First-principles data

[DFT (r2SCAN)] Pd-site Zn in amorphous Pd80Si20, avg. over sites (remark: not checked against measurements; a learned potential made the glass; some hops end in hardly any well; only 2 sites gave a value; sites were chosen for an easy hop of the host's atom): vacancy exchange barrier with a neighboring Pd vacancy = 0.16 eV